DFT results

Crystal, Case, Method, Voronoi spin population of the atom [electrons]
4H-SiC, "complex formed by Si-site vanadium and C-site F, 4H polytype, charge +3, spin 1/2, on the quasi-cubic site of C and the quasi-cubic site of Si, about C1 symmetry, nucleus: V with 4 C at 1.89 to 2.18 Å and 3 Si at 2.56 to 2.62 Å, part of the defect and with the most spin", PBEsol on HSE06 geometries, 0.823